Gd-doped layered hexagonal GaN (4.17% of cation sites, layers held flat), fully relaxed, single Ga$_{46}$Gd$_2$N$_{48}$ SQS by HSE06 on r2SCAN+rVV10 geometries (remark: this method missed its lab check; 4f levels left out) -> calculated band gap (counting any defect levels) 2.61 eV